Calculated properties

According to r²SCAN+U, MgMnVF6 (P42nm) has a mean atomic volume of 12.2 Å3/atom.
According to r²SCAN, YbAg (Pm-3m) has an E_form of -0.34 eV/atom.
At the r²SCAN+U level, orthorhombic perovskite CaMnO3 shows a density ρ of 4.61 g/cm³ and an energy above the convex hull of competing phases of 12 meV/atom.
At the r²SCAN+U level, CsFeMo2O8 (P-3m1) shows a density ρ of 3.78 g/cm³ and an energy above the convex hull of competing phases of 84 meV/atom.